Simulation summary

| Crystal | System | Functional | Remark | Result |
|---|---|---|---|---|
| the reaction CCO* → CO* + C* on Rh(111) | - | rev-vdW-DF2 | - | stretched C–C distance of the dissociating bond in the transition state 1.84 Å; abs(ν_imag) at the TS, rigid slab 453 1/cm; net Bader charge on the adsorbate in the activated complex -0.43 e; ZPVE correction to the forward barrier height -0.06 eV |
| amorphous oxide of In and Zn in the atomic ratio 2:1 | O atom (bonded to 2 In and 1 Zn at 1.92 to 2.07 Å), defect-free, quenched sample 1 | LAK on r2SCAN geometries | such values missed their lab check; a learned potential made the glass | ¹⁷O NMR quadrupolar coupling parameter C_Q 5.01 MHz |
| amorphous InGaZnO4 | O atom (bonded to 2 In and 1 Ga; 3.38 Å from the defect) at an O vacancy (charge 0; the missing O was bonded to 1 In, 1 Ga and 1 Zn; nearest metals In at 1.6 Å, Ga at 1.7 Å, Zn at 2.2 Å, Zn at 3.0 Å and Ga at 3.6 Å) | LAK on r2SCAN geometries | such values missed their lab check; a learned potential made the glass | ¹⁷O NMR quadrupolar coupling parameter C_Q 5.52 MHz |
| CHCHCHCCH on Si-terminated TaSi2(10-12) | - | rev-vdW-DF2 | - | total net Bader charge summed over the adsorbate atoms -2.54 e; ΔΦ upon adsorption (1 adsorbate per 1.53 nm²) -0.33 eV; maximum harmonic vibrational wavenumber of the adsorbate 3019 1/cm |
| H_i point defect near the interface of a-HfO2 on a-SiO2 | 4.0 Å into the amorphous HfO2 from interface 2, bonded to 1 O at charge +1, bonded to 3 Hf at charge -1, Fermi level at the VBM of amorphous HfO2, against H2 molecules | HISS | one site in one model; its depth differs with its charge; not checked against measurements | formation energy for a defect charge of -1 5.32 eV |
| two-atom system of uncharged Li and S in free space | lowest electronic state found, head-on collision, by centre-of-mass energy | scalar-relativistic r2SCAN | not checked against measurements | apsis of the collision at 1000 eV 0.2217 Å; apsis of the collision at 3000 eV 0.1157 Å |
| Si-N cleavage reaction in silicon nitride wet etching by aqueous NH2O⁻ (model cluster SiF3-NHSiH3) | 3 further explicit waters, etchant at 1 mol/L, associative path | ωB97M-V/C-PCM//B3LYP-D4 | this method missed its lab check; ωB97M-V's Si-N barriers are far below those from measured etch rates | effective activation Gibbs energy at 25 °C (maximum rise above the lowest preceding minimum, reactants included) 34.9 kJ mol⁻¹; base-10 logarithm of the per-bond Eyring rate in s⁻¹ at 25 °C and an etchant concentration of 1 mol L⁻¹ 6.7 |
| iPrCpH adsorbed on hydroxylated α-Al2O3(0001), with 15.3 bridging OH per nm² | coverage 0.73 per nm², intact | r2SCAN+rVV10 | - | d_min(C_ads···H_surf), nonbonded 2.28 Å |
| 3C-SiC crystal (F-43m) with 3.0×10²¹ indium atoms per cubic centimeter incorporated on 6.25% of its carbon sites | periodic array of neutral dopants, at the undoped r2SCAN lattice, no spin-orbit coupling | LAK on r2SCAN geometries | not checked against measurements | calculated energy gap of the pure host crystal 2.134 eV |
| bare Mo(110) | F atom (bonded to 3 Mo of the surface) of reacted SiF4 (split into F3Si (on Mo) and F (on Mo)), coverage 0.89 per nm² | r2SCAN+rVV10 | other products may be lower | length of the shortest bond from fluorine to surface molybdenum 2.13 Å; maximum bond length r_max(F–Mo_surf) 2.28 Å; vertical distance above the highest heavy atom of the adsorbate-free surface 1.5 Å |
| e + AlCl(OSiH3) → SiH3O + AlCl+ + 2e (dissociative ionization, gas phase) | - | r2SCAN-D4//ωB97X-D3(BJ) | not checked against measurements | thermochemical onset at 0 K 12.80 eV |
| polar orthorhombic Hf0.5Zr0.5O2 (space group 29) with cation-site Sc at 6.25% and compensating O vacancies on 1.56% of the O sublattice | clamped to the polar phase's (111) plane at +2% biaxial strain, in its own lowest orientation, one quasi-random Hf15Zr15Sc2O63 cell | PBEsol | not checked against measurements | calculated E_g (counting any defect levels) 3.53 eV |